DFT results

Crystal & Method & Interband ε_2 at 3 eV & Interband ε_2 at 5 eV \\
\hline
ThCr2Si2-type PrCo2P2 & r²SCAN & 9.8 & 11 \\